Simulation summary

When rhombohedral K₃Cu₃As₂ (space group R3̄m) is calculated with DFT (LDA), the average electron effective mass is 0.29 m_e.

When rhombohedral Li₂VCo₃O₈ (space group R3m) is calculated with DFT (PBE), the average electron effective mass is 5.42 m_e.